First-principles data

formula	symmetry	system	theory	remark	result
ScIn3O6	R-3	on the lattice of Y3ScO6	MACE-MPA-0 (machine-learned potential)	-	G_VRH 46.58 GPa; modulus of elasticity (Hill average) 119.7 GPa; c11 162.0 GPa; c12 66.87 GPa; c13 63.11 GPa; c33 130.3 GPa
Al9NiMoTa	R3	-	EAM (force field)	doubtful: it relaxed to a cell whose proportions differ from the given one's by over 8%	G_VRH 25.66 GPa; modulus of elasticity (Hill average) 68.45 GPa; c11 122.9 GPa; c12 68.08 GPa; c13 36.16 GPa; c33 101.8 GPa
Rb2LaBiS4	P2/m	-	SevenNet-l3i5 (machine-learned potential)	-	G_VRH 19.36 GPa; modulus of elasticity (Hill average) 49.43 GPa; Poisson's ratio (Voigt–Reuss–Hill average) 0.276; v_L (polycrystal) 3.756 km/s; shear sound speed (polycrystalline) 2.088 km/s; Debye temperature derived from elastic moduli 222.2 K
CrHf2Si6	C222	-	MACE-MPA-0 (machine-learned potential)	-	G_VRH 93.95 GPa; modulus of elasticity (Hill average) 236.4 GPa; Poisson's ratio (Voigt–Reuss–Hill average) 0.258; v_L (polycrystal) 6.353 km/s; shear sound speed (polycrystalline) 3.629 km/s; Debye temperature derived from elastic moduli 487.5 K